Simulation summary

Co$_5$Os (space group R32) | PBEsol | ρ$_{0λ}$ averaged over transport directions 7.225 10⁻¹⁶ Ω m² | ρλ perpendicular to the c-axis 8.370 10⁻¹⁶ Ω m² | ρλ along the c-axis 5.673 10⁻¹⁶ Ω m²